Calculated properties

According to r2SCAN meta-GGA, monoclinic Ti₂La₂O₇ has a static dielectric constant of 61.5. In experiments on Ti2La2O7 (P21), the static permittivity is 50 (ceramic).
According to r2SCAN meta-GGA, Ti₁₂La₂Ba₉O₃₆ (Cm, No. 8) has a static dielectric constant of 81.6.
According to r²SCANh, TaIrO₄ (P2₁2₁2, No. 18) has a static dielectric constant of 90.9.
According to r²SCAN+U, with HSE06's ε∞, Ti₄Co₃CaO₁₂ (R3, No. 146) has a static dielectric constant of 78.4.